[optB88-vdW//rev-vdW-DF2] cyclo[CH(CH2CH3)CH2CH2CH2CH2CH2](ads) on Mo(111) (remark: the same calculation in rev-vdW-DF2 missed its lab check on binding energies): harmonic free energy of adsorption at 10 Pa and 200 °C = 0.34 eV, harmonic free energy of adsorption at 10 Pa and 300 °C = 0.59 eV, harmonic free energy of adsorption at 10 Pa and 400 °C = 0.84 eV